wurtzite aluminum nitride [P63mc], nearest-neighbor Mg_Al–Ca_Al pair, charge 0, spin 1, about Cs symmetry, nucleus: Ca with 4 N at 2.18 to 2.25 Å, part of the defect, 2.22 Å from the atom with the most spin by PBEsol on HSE06 geometries (remark: the ground state is unsure) => quadrupole coupling eQVzz/h of ⁴³Ca 3.29 MHz, net spin on the atom (in its Voronoi cell) 0.090 electrons
corundum (alumina), Ca_Al center, charge +2, spin 3/2, about C3 symmetry, nucleus: Ca with 6 O at 2.16 to 2.27 Å, part of the defect, 4.12 Å from the atom with the most spin by DD-PBE0 on HSE06 geometries (remark: the ground state is unsure) => quadrupole coupling eQVzz/h of ⁴³Ca -1.36 MHz, net spin on the atom (in its Voronoi cell) 0.040 electrons